O elimination from adsorbed PtO(cod), giving Pt(cod)* and O*, on Pt(111), cod: 1,5-cyclooctadiene | harmonic transition-state theory on rev-vdW-DF2 (remark: this method missed its lab check on barriers) | log10 of the forward rate constant in s⁻¹ (200 °C): 11.5 | log10 of the forward rate constant in s⁻¹ (300 °C): 11.7 | log10 of the forward rate constant in s⁻¹ (400 °C): 11.9 | log10 of the backward rate constant in s⁻¹ (300 °C, per site at unit coverages): 6.9
cubic ScAl (Pm-3m, no. 221), hafnium incorporated on the scandium sublattice | RPBE on r2SCAN geometries (remark: not checked against measurements) | solution energy (against bulk Hf and bulk Sc): 0.47 eV
zircon-type ZrSiO4, titanium interstitial | DD-RSH-CAM (remark: a lower state may be missing; a further charge may be stable; this method missed its lab check) | highest stable charge: 4 e
β-silicon nitride, oxygen incorporated on the nitrogen sublattice paired with a vacancy on the nitrogen sublattice, on the N site with 3 Si neighbours at a mean 1.73 Å and the N site with 3 Si neighbours at a mean 1.74 Å, net spin 0 μB at charge 0 and 1 μB at charge -1, in a metastable form at charge 0 | HSE06 + one-dimensional multiphonon theory (remark: other routes probably dominate; such values missed their lab check badly, and real capture can be far faster) | direct multiphonon capture cross-section at 300 K (hole capture at charge -1): 3.1e-24 cm² | direct multiphonon capture cross-section at 150 K (hole capture at charge -1): 1.2e-24 cm² | direct multiphonon capture cross-section at 450 K (hole capture at charge -1): 1.4e-23 cm² | direct multiphonon capture coefficient at 300 K (hole capture at charge -1): 3.5e-17 cm³/s | activation energy of the capture cross-section near 300 K (hole capture at charge -1): 0.07 eV
a free-standing (100) film of 6 cation layers cut from polar orthorhombic (Pca21) HfO2, polar axis c, 1×2 cell, bare, doped with 1 Ta for Hf and 1 N for O per 51 Å² cell, dopants in the middle layers | one-shot HSE06 on r2SCAN+rVV10 orbitals and geometries (remark: not checked against measurements; the doped film is only metastable) | solution energy (taking up monoclinic TaON and giving off monoclinic HfO2): 0.492 eV per Ta
wurtzite gallium(III) nitride (P63mc, no. 186), manganese incorporated on the gallium sublattice paired with interstitial nitrogen, charge -1, Cs symmetry, local vibrational mode: the 2nd highest of 3 | r2SCAN (remark: may lie within the host's longitudinal optical band) | isotope shift of the harmonic wavenumber (¹⁵N in place of ¹⁴N at the defect's N): -9.5 cm-1 | isotope shift of the harmonic wavenumber (¹⁵N in place of ¹⁴N at an N 1.43 Å from the defect's N): -9.6 cm-1
cubic trimolybdenum silicide (Mo3Si) (Pm-3n, no. 223), rhenium diffusing by the vacancy mechanism, on Mo's site, paired with a vacancy of Mo | PBEsol on r2SCAN geometries (remark: not checked against measurements) | solute-vacancy binding energy (positive if they attract): 0.18 eV
monoclinic zirconium dioxide (P21/c, no. 14), niobium incorporated on the zirconium sublattice paired with the fluorine interstitial, charge -2, spin 1, about C1 symmetry, nucleus: Zr with 7 O at 2.08 to 2.25 Å, 3.51 Å from the atom with the most spin | DD-PBE0 on HSE06 geometries (remark: hardly checked against measurements for such a metal; the isotropic part is numerically unsure by about 3 MHz; the isotropic part lacks core polarization) | isotropic ⁹¹Zr hyperfine coupling a: -3.72 MHz
SiO2(101) (α-cristobalite, 4.9 single silanols/nm²), band of the antisymmetric Si-O stretch of O bonded to La and two Si (one mode per cell) at the reacting site after the step La-O-H* + Hf(NMe2)4 → La-O-Hf(NMe2)3* + HNMe2 (earlier: LaCp3 binds at O-H and loses Cp as CpH, then H2O replaces the grafted group's Cp with OH, releasing CpH (twice)), 1.6 nm² cell | r2SCAN+rVV10 (remark: not checked against measurements; other bonds also changed, which the equation doesn't show; the product may have lower forms) | infrared intensity (per cell, field normal to the surface): 150 km/mol
capacitor at V = 0 (film: wurtzite ZnO (0001), both electrodes: TiN (111) with Ti termination), 8 cation planes thick, rock-salt TiN strained to fit the film, single domain | r2SCAN+rVV10 (remark: not checked against measurements; an interface reacted; sensitive to the k-mesh; carriers spilled into the film in r2SCAN+rVV10, so barriers and fields reflect a pinned band edge, not the interface) | electric displacement field in the film's middle: 87.7 μC/cm²
reaction Ru(CH3)Cp(CO)2* → RuCp(CO)2* + CH3* on Ru(0001) precovered with 7.5 NH per nm², 1.59 nm² cell | RPBE//rev-vdW-DF2 (remark: the layer has a lower arrangement that the search missed) | energy of the transition state relative to the gas-phase reactant: 1.70 eV | energy of the transition state less that on the clean surface, both relative to the gas: 1.68 eV
3C-silicon carbide (F-43m, no. 216), scandium incorporated on the silicon sublattice, in its lowest form at each charge | r2SCAN (remark: the spin is unsure; not checked against measurements) | lowest principal value of the elastic dipole (positive if it expands the crystal) (charge +1, Fermi level at the valence band top): 12.6 eV | middle principal value of the elastic dipole (positive if it expands the crystal) (charge +1, Fermi level at the valence band top): 13.0 eV | highest principal value of the elastic dipole (positive if it expands the crystal) (charge +1, Fermi level at the valence band top): 14.0 eV